DFT results

We ran PBEsol on Au2 Ca1 In1 S4 (I-42m) and found that its N(E) within ~0.2 eV of EF is 0.147 states/eV per atom.
When L12 Pt3Ag (Pm-3m) is calculated with PBEsol (remark: doubtful), the N(E) within ~0.2 eV of EF is 0.915 states/eV per atom.
We ran PBEsol on C2 In1 P1 Ti4 (P-6m2) and found that its N(E) within ~0.2 eV of EF is 0.506 states/eV per atom, its shear modulus (VRH average) is 108.8 GPa, its VRH Young's modulus is 265.9 GPa, its c11 is 297.1 GPa, its c12 is 88.50 GPa and its c13 is 91.65 GPa.
When Mo1 Pt4 (I4/m) is calculated with BLYP, the N(E) within ~0.2 eV of EF is 1.029 states/eV per atom.